crystal; space group; functional; shear modulus μ [GPa]; elastic modulus (E) [GPa]
Rb2Ge2O3; I213; r2SCAN+rVV10; 20; 51
monoclinic La2NiO6Ti; P21/m; r2SCAN+U; 82; 210
hexagonal HMo4N3; P63/mmc; DFT-PBEsol; 204; 512
rhombohedral P3Se10Tb12; R3; DFT (r2SCAN); 48; 119